Computed values

LiRh2Si2 in P4/mbm / r²SCAN / imaginary dielectric function ε_2 (interband only) at 0.5 eV 32 / imaginary dielectric function ε_2 (interband only) at 0.75 eV 25 / imaginary dielectric function ε_2 (interband only) at 1 eV 22 / imaginary dielectric function ε_2 (interband only) at 1.25 eV 20 / imaginary dielectric function ε_2 (interband only) at 1.5 eV 20 / imaginary dielectric function ε_2 (interband only) at 2 eV 11
Ag4Si2Sn2Y3 in Immm / r²SCAN / imaginary dielectric function ε_2 (interband only) at 0.5 eV 32 / imaginary dielectric function ε_2 (interband only) at 0.75 eV 21 / imaginary dielectric function ε_2 (interband only) at 1 eV 16 / imaginary dielectric function ε_2 (interband only) at 1.25 eV 19 / imaginary dielectric function ε_2 (interband only) at 1.5 eV 23 / imaginary dielectric function ε_2 (interband only) at 2 eV 19